First-principles data

formula & case & functional & remark & result \\
\hline
SiH3 adsorbed on Si-terminated tetragonal MoSi2(112) precovered with 4.0 N(CH3)2 per nm² & 1.24 nm² cell & RPBE//rev-vdW-DF2 & the same calculation in rev-vdW-DF2 missed its lab check on clean surfaces; an adsorbed state may be short-lived & formation energy referenced to gas-phase SiH$_4$ and H$_2$ 0.51 eV; coverage-induced change in adsorption energy from the clean surface (positive if weaker) 1.02 eV \\
adsorbed TaNI on ε-TaN(10-11) (N termination) & - & optB88-vdW//rev-vdW-DF2 & the same calculation in rev-vdW-DF2 missed its lab check & formation energy referenced to solid Ta and gas-phase HI, NH$_3$ and H$_2$ -3.21 eV \\